First-principles data

| crystal | space group | functional | result |
|---|---|---|---|
| V6WRe | Pm-3 | r²SCAN | shear modulus 33 GPa; Young's modulus 96 GPa |
| Na2Eu2ZnO5 | P3m1, no. 156 | r²SCAN | density 5.88 g/cm³; energy above competing phases 37 meV/atom; cohesive energy 4.57 eV/atom |